Computed values

Calculations on zirconium substituting for lanthanum (Zr(La)) in intermetallic La3HfBi5 (space group P63/mcm, No. 193) (1 out of 12) with PET-OMAD-S (machine-learned potential) yield a ΔE_sub of 1.49 eV.
Calculations on a (110) slab of hafnium vanadium nitride (Hf4VN4) (space group I4/m, No. 87) (14.6-Å-thick slab) with PET-OMat-S (machine-learned potential) yield a surface energy per unit area of 2.34 J m-2.